Computed values

Compound; Case; Method; Remark; Zn 2p3/2 binding energy (referenced to the vacuum level of the adsorbate-free surface, calibrated to one measured line) [eV]
hydroxylated wurtzite ZnO(0001), with 5.6 bridging OH per nm²; "surface Zn atom (bonded to 3 O, and to Cl of the adsorbate; 1.3 Å below the adsorbate-free surface's top heavy atom) beside the adsorbed product of the step O-SnCl3* + H2O → O-SnCl2(OH)* + HCl (earlier: SnCl4 binds at O-H and loses Cl as HCl), coverage 0.92 per nm²"; r2SCAN ΔSCF on r2SCAN+rVV10 geometries; "its lab check passed, but had no case like this; the slab has an unscreened polarization field; the slab's own field lowers the top's lines by roughly 0.2 eV against the substrate's; its calibration, in a metal, may not carry over; the product may have lower forms"; 1024.23